Calculations on a (001) slab of C4Sc5Ta (space group C2/m, no. 12) (Sc-terminated, with C beneath) with DFT (r2SCAN) yield a work function of 3.12 eV.
With DFT (r2SCAN), we obtain for a (10-10) slab of Ca6GeSn2 (space group P-62m, no. 189) (terminated by a half layer of Ca2Ge, with Ca beneath) a work function of 2.58 eV.
Calculations on a (110) slab of Fe3Si5Y2 (space group P4/mnc, no. 128) (Fe-terminated, with YSi beneath) with DFT (r2SCAN) yield a work function of 3.92 eV.
Calculations on the (10-11) surface of Sc4Ir2Cu (space group R-3m) (ending in Sc over Ir, Sc and Cu) with DFT (r2SCAN) yield a work function of 3.03 eV.